Crystal  Space group  Case  Functional  Remark  Relative energy ΔE with respect to the preferred site at the step [eV]
Cu  Fm-3m  adsorbed atomic O on the (111) surface, unreconstructed, with the A step (close-packed, with a square microfacet), on the vicinal (557) surface with terraces 12.4 Å wide, one O per 7.6 Å of step, with O at the step, in an fcc hollow, bonded to 1 Cu of the step's edge and 2 Cu of the terrace  GGA-PBEsol  not checked against measurements; on a coarse k-mesh; may be a saddle  0.17